{"compound": "TcHgTl2Cl8", "space_group": "P-1", "method": "r2SCAN+rVV10", "[1−10] hole mass [mₑ]": 1.4, "hole mass m_h at 7 degrees from [111] [mₑ]": 26}
{"compound": "Be2CdBaCl8", "space_group": "R-3", "method": "r²SCAN", "m* of holes parallel to the (001) plane [mₑ]": 7.3, "effective mass of holes in the c direction [mₑ]": 5.8}
{"compound": "GaCeTe2", "space_group": "P2_1/m", "method": "r2SCAN+rVV10", "hole mass m_h at 6 degrees from [10−1] [mₑ]": 16, "hole mass m_h at 15 degrees from [101] [mₑ]": 22, "b-axis hole mass m_h,b [mₑ]": 25}
{"compound": "Pu2I2Cl3", "space_group": "C2/m", "method": "r2SCAN+rVV10", "b-axis hole mass m_h,b [mₑ]": 8.4, "hole effective mass m_h* at 9° from the (100) normal [mₑ]": 27}